Mg on Si's site next to interstitial F in alpha-quartz SiO2 (P3221) (charge -2, spin 1/2, about C1 symmetry, nucleus: Si with 4 O at 1.64 to 1.69 Å and 1 F at 1.77 Å, 1.67 Å from the atom with the most spin) was studied in hybrid DFT (HSE06), where its spin density integrated over the atom's Voronoi cell equals -0.015 electrons, its spin-up minus spin-down s occupation in the atom's PAW sphere equals -0.004 electrons, its p-projected spin magnetization within the atom's PAW sphere equals -0.009 electrons and its atomic d spin population ρd (PAW sphere) equals -0.004 electrons.
Interstitial Ta (Ta_i) in β-Si3N4 (P6_3/m, no. 176) (charge 0, spin 1/2, about S6 symmetry, nucleus: Si with 4 N at 1.73 to 1.75 Å, 3.48 Å from the atom with the most spin, mean of 6 alike) was studied in DD-PBE0 on HSE06 geometries, where its spin density integrated over the atom's Voronoi cell equals 0.003 electrons.
The H–As complex (H_i–As_Si) in 4H-SiC (P6_3mc, no. 186) (4H polytype, charge +1, spin 1/2, on the quasi-cubic site of Si, about Cs symmetry, nucleus: Si with 4 C at 1.87 Å and 1 H at 1.94 Å, 3.26 Å from the atom with the most spin) was studied in PBEsol on HSE06 geometries (remark: this charge is never the stable one), where its spin density integrated over the atom's Voronoi cell equals 0.022 electrons.
Within hybrid DFT (HSE06), Nb on Si's site in diamond cubic Si (Fd-3m) (charge 0, spin 1/2, about D2d symmetry, nucleus: Si with 4 Si at 2.34 to 2.36 Å, 3.88 Å from the atom with the most spin, mean of 8 alike) is found to have a spin density integrated over the atom's Voronoi cell of 0.010 electrons, a spin-up minus spin-down s occupation in the atom's PAW sphere of 0.003 electrons and a p-projected spin magnetization within the atom's PAW sphere of 0.003 electrons.
A P-on-O substitution (PO) in monoclinic HfO2 (P2_1/c, no. 14) (charge 0, spin 1/2, on the O site with 3 Hf at a mean 2.08 Å, about C1 symmetry, nucleus: P with 4 Hf at 2.42 to 2.78 Å and 3 O at 2.59 to 2.76 Å, part of the defect and with the most spin) was studied in DD-PBE0 on HSE06 geometries (remark: this charge is never the stable one), where its spin density integrated over the atom's Voronoi cell equals 0.618 electrons.
Within hybrid DFT (HSE06), a Cu-on-Ti substitution (CuTi) in anatase TiO2 (charge -1, spin 1, about D2d symmetry, nucleus: Cu with 6 O at 1.96 to 1.99 Å, part of the defect and with the most spin) is found to have a spin density integrated over the atom's Voronoi cell of 1.103 electrons, a spin-up minus spin-down s occupation in the atom's PAW sphere of -0.006 electrons, a p-projected spin magnetization within the atom's PAW sphere of -0.011 electrons and an atomic d spin population ρd (PAW sphere) of 1.123 electrons.
An O-on-P substitution (OP) in InP (charge 0, spin 1/2, about Td symmetry, nucleus: P with 4 In at 2.56 to 2.57 Å, 8.32 Å from the atom with the most spin, mean of 12 alike) was studied in hybrid DFT (HSE06), where its spin density integrated over the atom's Voronoi cell equals 0.006 electrons, its spin-up minus spin-down s occupation in the atom's PAW sphere equals 0.001 electrons and its p-projected spin magnetization within the atom's PAW sphere equals 0.003 electrons.
Within PBEsol on HSE06 geometries, interstitial Ga in InGaZnO4 (P2/m) (Ga and Zn ordered in rows, charge +2, spin 1/2, about Cs symmetry, nucleus: Zn with 5 O at 1.93 to 2.14 Å, 4.81 Å from the atom with the most spin, mean of 2 alike) (remark: this charge is never the stable one) is found to have a spin density integrated over the atom's Voronoi cell of 0.007 electrons.